Computed values

Task: estimate the PBE result for a freestanding sheet of ordered Cd0.5Zn0.5Cl2 (strained +0.5% along both in-plane axes).
Answer: ⟨d_NN⟩ 2.528 Å, thickness excluding van der Waals radii 2.828 Å, minimum distance from Cl to its nearest neighbors 2.486 Å and longest Cl–neighbour distance in the first coordination sphere 2.658 Å

Q: What does PBEsol give for KAgAlF5 [Pmmm] (+2.25% [001]/[100] shear strain)?
A: The ⟨d_NN⟩ is 2.032 Å, the minimum distance from K to its nearest neighbors is 2.766 Å and the longest K–neighbour distance in the first coordination sphere is 2.982 Å.

Task: estimate the PBEsol result for HfTi2SiO8 [Pmm2] (using the HfTi2GeO8 cell parameters).
Answer: ⟨d_NN⟩ 1.902 Å and mean distance between the silicon site and the 6 closest atoms 1.861 Å

Task: estimate the PBE result for TaNbRu5Pt [Pmm2] (under biaxial strain of -3% in the (001) plane, other dimensions fixed).
Answer: ⟨d_NN⟩ 2.681 Å, minimum distance from Ru to its nearest neighbors 2.681 Å and longest Ru–neighbour distance in the first coordination sphere 2.746 Å

Q: What does PBEsol give for ordered Ta0.5Nb0.5As0.5P0.5 [Cm] (ε = +1.5% along [010], all other strain components zero)?
A: The ⟨d_NN⟩ is 2.548 Å, the minimum distance from Ta to its nearest neighbors is 2.508 Å and the longest Ta–neighbour distance in the first coordination sphere is 2.635 Å.

Task: estimate the PBEsol result for RuCo2 [P-3m1] (using the FeCo2 cell parameters).
Answer: ⟨d_NN⟩ 2.415 Å and mean distance between the ruthenium site and the 12 closest atoms 2.491 Å

Q: What does PBE give for Ni2PdSn [F-43m] (on the lattice of Ni2CuSn)?
A: The ⟨d_NN⟩ is 2.600 Å and the mean distance between the palladium site and the 8 closest atoms is 2.600 Å.

Q: What does PBE give for MnPd2Sb [Fm-3m] (on the lattice of MnCo2Sb)?
A: The ⟨d_NN⟩ is 2.606 Å and the mean distance between the palladium site and the 8 closest atoms is 2.606 Å.

Task: estimate the PBE result for GaAl2P3 [Cm] (ε = +4.5% along [001], all other strain components zero).
Answer: ⟨d_NN⟩ 2.403 Å, minimum distance from Ga to its nearest neighbors 2.406 Å and longest Ga–neighbour distance in the first coordination sphere 2.476 Å

Q: What does PBEsol give for InGa3O6 [Cm] (-2.4% biaxial strain in the (100) plane, other dimensions held)?
A: The ⟨d_NN⟩ is 1.897 Å, the minimum distance from Ga to its nearest neighbors is 1.796 Å and the longest Ga–neighbour distance in the first coordination sphere is 2.086 Å.

Q: What does PBE give for Ni6BGa2 [P-62m] (using the Ni6BSi2 cell parameters)?
A: The ⟨d_NN⟩ is 2.212 Å and the mean distance between the gallium site and the 9 closest atoms is 2.393 Å.

Q: What does r2SCAN+rVV10 give for PbSnSSe [Amm2] (ε = -3% along [100], all other strain components zero)?
A: The ⟨d_NN⟩ is 2.708 Å, the minimum distance from Se to its nearest neighbors is 2.646 Å and the longest Se–neighbour distance in the first coordination sphere is 2.963 Å.

Task: estimate the PBE result for Ru2Co2CuAl3 [P2/m] (+3% biaxial strain in the (001) plane, other dimensions held).
Answer: ⟨d_NN⟩ 2.563 Å, minimum distance from Co to its nearest neighbors 2.547 Å and longest Co–neighbour distance in the first coordination sphere 2.594 Å

Task: estimate the PBEsol result for a freestanding sheet of HfSSe.
Answer: ⟨d_NN⟩ 2.568 Å, thickness excluding van der Waals radii 3.010 Å, unit-cell edge length a 3.649 Å and mean distance between the hafnium site and the 6 closest atoms 2.591 Å

Task: estimate the PBEsol result for W2MoSi6 [C222] (+2% biaxial strain in the (001) plane, other dimensions held).
Answer: ⟨d_NN⟩ 2.572 Å, minimum distance from W to its nearest neighbors 2.587 Å and longest W–neighbour distance in the first coordination sphere 2.717 Å

Q: What does PBE give for a sheet of Al2TeSe?
A: The ⟨d_NN⟩ is 2.571 Å, the thickness excluding van der Waals radii is 5.025 Å, the unit-cell edge length a is 3.949 Å and the mean distance between the aluminum site and the 4 closest atoms is 2.587 Å.

Q: What does PBEsol give for a freestanding sheet of B2PN (strained +1.5% along both in-plane axes)?
A: The ⟨d_NN⟩ is 1.579 Å, the thickness excluding van der Waals radii is 0.000 Å, the minimum distance from B to its nearest neighbors is 1.470 Å and the longest B–neighbour distance in the first coordination sphere is 1.574 Å.

Task: estimate the r²SCAN result for TaRu3 [Pm-3m] (uniaxial strain ∥ [110]: +1%) (remark: doubtful: the k-mesh, or the interpolation on it, may be too coarse).
Answer: ⟨d_NN⟩ 2.740 Å, minimum distance from Ru to its nearest neighbors 2.740 Å and avg. transverse strain ε_T -0.295 %

Task: estimate the PBE+D3(BJ) result for HfPtSe4 [P2/m] (under biaxial strain of +2% in the (100) plane, other dimensions fixed).
Answer: ⟨d_NN⟩ 2.584 Å, minimum distance from Se to its nearest neighbors 2.557 Å and longest Se–neighbour distance in the first coordination sphere 2.687 Å

Task: estimate the PBE+D3(BJ) result for ordered Hf0.5Zr0.5SSe [Cm] (ε = +2.25% along [001], all other strain components zero).
Answer: ⟨d_NN⟩ 2.591 Å, minimum distance from Se to its nearest neighbors 2.674 Å and longest Se–neighbour distance in the first coordination sphere 2.716 Å

Task: estimate the PBEsol result for ScTaAl2 [Pmn2_1] (under biaxial strain of +2% in the (001) plane, other dimensions fixed).
Answer: ⟨d_NN⟩ 2.673 Å, minimum distance from Ta to its nearest neighbors 2.709 Å and longest Ta–neighbour distance in the first coordination sphere 2.982 Å

Q: What does r²SCAN give for ordered Sn0.25Si0.75O2 [C2/m] (under biaxial strain of -3% in the (010) plane, other dimensions fixed)?
A: The ⟨d_NN⟩ is 1.762 Å, the minimum distance from Sn to its nearest neighbors is 1.973 Å and the longest Sn–neighbour distance in the first coordination sphere is 1.986 Å.

Q: What does PBE give for ordered In0.6Al0.4As0.4Sb0.6 [Imm2] (under biaxial strain of -2.25% in the (001) plane, other dimensions fixed)?
A: The ⟨d_NN⟩ is 2.639 Å, the minimum distance from As to its nearest neighbors is 2.515 Å and the longest As–neighbour distance in the first coordination sphere is 2.662 Å.

Task: estimate the PBEsol result for CeCu2SiGe [I4mm] (under biaxial strain of +1.6% in the (100) plane, other dimensions fixed).
Answer: ⟨d_NN⟩ 2.542 Å, minimum distance from Cu to its nearest neighbors 2.370 Å and longest Cu–neighbour distance in the first coordination sphere 2.464 Å